First-principles data

## gas-phase protolysis Pt(CH3)(NH2)(cod) + NH3 → Pt(NH2)2(cod) + CH4, cod: 1,5-cyclooctadiene
ωB97X-D3(BJ) results
bond length r(Pt–C) (reactant 1, reacting bond): 2.05 Å
Mayer bond order of the reacting Pt-C bond in the first reactant: 0.91
first reactant's Hirshfeld charge on platinum: 0.41 e
length of the hydrogen–nitrogen bond that reacts in the second reactant: 1.01 Å
H–N Mayer bond order in the second reactant (reacting bond): 1.00

## the gas-phase insertion Pt(CH3)3Cp + SiHCl → Pt(SiHClCH3)(CH3)2Cp
ωB97X-D3(BJ) results
bond length r(Pt–C) (reactant 1, reacting bond): 2.05 Å
Mayer bond order of the reacting Pt-C bond in the first reactant: 0.94
first reactant's Hirshfeld charge on platinum: 0.49 e

## gaseous Pt(CO)2(NMe3), name: dicarbonyl(trimethylamine)platinum
ωB97X-D3(BJ) results
distance from central Pt to ligand C: 1.891 Å
Pt–N separation: 2.321 Å
C-Pt-C bond angle: 129 degrees
C–Pt–N angle: 116 degrees

## an intermediate of the gas-phase ligand exchange Pt(CH2CHCH2)2 + AlH3 → PtH(CH2CHCH2) + AlH2(CH2CHCH2), singlet, with both the old and the new bonds
ωB97X-D3(BJ) results
d(Pt–C) for the bond broken by the reaction: 2.20 Å
Mayer bond order of the Pt–C bond broken in the reaction: 0.92
d(Al–H) for the bond broken by the reaction: 1.94 Å
Mayer bond order of the Al–H bond broken in the reaction: 0.32
r(Pt–H) for the bond made in the reaction: 1.64 Å
bond order (Mayer) of the Pt–H bond formed on going from reactants to products: 0.64